Computed values

1. FePd4 (I4/m): optPBE-vdW electronic DOS in a window of about ±0.2 eV centered on the Fermi energy 1.047 states/eV per atom, electron spin polarization in an energy window around EF -51.34 %, largest atomic spin magnetic moment 3.192 Bohr magnetons
2. Cs1 Li3 Nb2 S12 Ta2 (C2/m): DFT (r2SCAN) computed E_gap 0.24 eV
3. C3 Se2 Y6 (C2/m), neutral Se vacancy, 33-atom cell, chemical potentials of the pure elements: DFT-LDA (remark: doubtful: it includes the strain energy of another functional's geometry) formation energy E_f 4.66 eV
4. indium telluride In₃Te (R3̄m), (112̄0) face, 6.2 Å thick layer: HSE03+SOC computed E_gap 0.00 eV
5. Sr2Pd, (001) film, about 10 Å thick, with Ca for the outermost Sr: DFT (PBEsol) electronic DOS in a window of about ±0.2 eV centered on the Fermi energy 0.660 states/eV per atom
6. Ge3Sn4Si (I-42m): SevenNet-l3i5 (machine-learned potential) cell volume per atom 28.3 Å3/atom
7. cesium potassium sulfide Cs₃KS₂ (P4̄m2): evGW0@r2SCAN computed largest gap near EF 3.358 eV, computed electronic gap between occupied and empty levels 3.358 eV
8. MgV2O6 (C2/c), (001) surface, 5.4 Å film: DFT (PBEsol) ionization potential 7.39 eV